CrSCl (Pmmn), +1% biaxial strain in the (001) plane, other dimensions held by HSE06 → largest on-site spin moment 2.846 μB
MgCd$_{3}$S$_{2}$Se$_{2}$ (Cmmm) by SOGGA11 → atomic volume 21.1 Å³/atom
Cd$_{4}$KRbCs$_{2}$Sb$_{4}$ (C2/m), at 2 GPa by PET-OMat-S (machine-learned potential) → atomic volume 36.2 Å³/atom
SnPb$_{4}$Se$_{5}$ (R$\bar{3}$m) by WC (remark: doubtful: it includes the strain energy of another functional's geometry) → enthalpy of formation -0.58 eV per atom